Calculations on 3R-AgScO2 (11-20) (thickness t = 8.0 Å) with optB88-vdW yield an E_vac − E_CBM of 2.9 eV.